First-principles data

We ran DFT-PBEsol on tetragonal AlGa4Sb4As in I-4m2 and found that its volume is 27 Å³ per atom.

When monoclinic ZnSr2TeO6 in C2/m is calculated with SevenNet-0 (machine-learned potential), the bulk modulus is 115 GPa.